DFT results

Compound & Functional & Remark & Vacuum WF of the gate electrode with the dielectric removed [eV] & Work of separation with slabs frozen at the interface geometry [J m⁻²] \\
\hline
crystalline ZrAlN2 on amorphous HfO2 with 2 O/nm² between them & r2SCAN & a learned potential made the glass & 4.477 & 4.444 \\
Ti$_3$Ca gate electrode on a-ZrO$_2$ & r2SCAN & a learned potential made the glass & 3.061 & 3.892 \\